Simulation summary

Crystal	Symmetry	System	Method	Remark	Result
Al2Co8WTi	P3m1, trigonal	neutral titanium-on-cobalt antisite (site 2 of 4), vs. pure elements, 36 atoms/cell	MACE-MPA-0 (machine-learned potential)	-	E_form -0.15 eV
ordered In0.5Ga0.5S0.5Se0.5	-	lead atom occupying a gallium lattice site in a sheet, 1 out of 9	HSE03	doubtful	electron affinity 5.14 eV